Within r2SCAN+rVV10, Sn3S (Pmm2) (remark: has imaginary modes) is found to have a most negative phonon frequency of -91 cm-1 and a frequency of the highest phonon mode of 233 cm-1.
Within r2SCAN+U, Zn2MnTaO6 (P1) (remark: without LO-TO splitting) is found to have a highest phonon wavenumber at q = 0 (without LO–TO splitting) of 784 cm-1.
KNaGeF6 (Pnma) was studied in DFT (r2SCAN) (remark: has imaginary modes), where its high-frequency dielectric constant equals 1.89, its refraction index equals 1.38, its optical anisotropy Δn equals 0.009, its sub-bandgap reflectance equals 0.025, its electronic polarisability equals 7.02 Å³ per formula unit and its maximum polar LO phonon wavenumber equals 663 cm-1.
Within DFT (r2SCAN), LaCuSb2 (lanthanum copper antimonide) (P4/nmm) is found to have a TCR at 300 K of 0.34 % per K, a resistivity ρ at T = 77 K of 6.7 μΩ-cm, a ρ_wire (8 nm, 300 K, best of three axes) of 43 μΩ-cm, a 300 K current-weighted mean free path of conduction electrons of 6.4 nm, a Drude relaxation time at 300 K of 6.7 fs and a carrier thermal conductivity at 300 K according to the Wiedemann–Franz law of 23 W/m·K.
AgMg2GaSe4 (silver magnesium gallium selenide) (I-42m) was studied in r2SCAN+rVV10, where its E_f equals -0.98 eV per atom.
Within r2SCAN and HSE06, RhRuF6 (R-3) is found to have a ν of the strongest IR band of 547 cm-1, an intensity of the strongest IR band of 1263 km/mol, an IR intensity summed over all modes of 2175 km/mol and a maximum polar LO phonon wavenumber of 631 cm-1.
Within DFT (r2SCAN), La2SiO5 (C2/c) is found to have a Fröhlich α (electrons) of 3.26, an e⁻ polaron binding energy of 194 meV, an effective mass of the electron polaron of 1.7 m_0, a valence-band Fröhlich constant of 6.21 and a mean energy of the longitudinal polar phonons of 57 meV.
Within r2SCAN+rVV10, Ba2P7Cl (P21/m) is found to have a vibrational free energy F_vib at T = 50 K of 41 meV/atom, a vibrational free energy F_vib at T = 100 K of 37 meV/atom, a vibrational free energy F_vib at T = 200 K of 18 meV/atom, a vibrational free energy F_vib at T = 298 K of -9 meV/atom, a vibrational free energy F_vib at T = 600 K of -135 meV/atom and a vibrational free energy F_vib at T = 1000 K of -361 meV/atom.
Holes in 1T-SnSe2 (P-3m1) was studied in PBEsol on HSE06 bands + spin-orbit coupling (remark: Along at least one direction, the mobility isn't converged), where its m*_cond ∥ a at T = 300 K equals 0.96 m_0 and its transport effective mass in the c direction at 300 K equals 0.70 m_0.
SrCa4Se5 (strontium calcium selenide) (C2/m) was studied in r2SCAN+rVV10 (remark: without LO-TO splitting), where its highest phonon wavenumber at q = 0 (without LO–TO splitting) equals 230 cm-1.
Within HSE06 + spin-orbit coupling, electrons in SrLaAgSeS2 (Cmcm) is found to have a peak thermoelectric power factor per relaxation time at 300 K of 5.0 ×10¹⁰ W/(m K² s), a peak thermoelectric power factor per relaxation time at 600 K of 14 ×10¹⁰ W/(m K² s) and a peak thermoelectric power factor per relaxation time at 900 K of 24 ×10¹⁰ W/(m K² s).
HgZn3S4 (Pmn21) was studied in DFT (r2SCAN), where its maximum longitudinal piezoelectric coefficient e33* equals 0.29 C/m2, its piezoelectric coefficient d33 maximized over crystal orientation equals 3.7 pC/N, its maximum shear piezoelectric charge constant equals 7.2 pC/N, its absolute value of the hydrostatic piezoelectric charge coefficient equals 1.0 pC/N, its maximum g33 over all directions equals 37.7 mV m/N and its largest squared thickness coupling factor equals 0.6 %.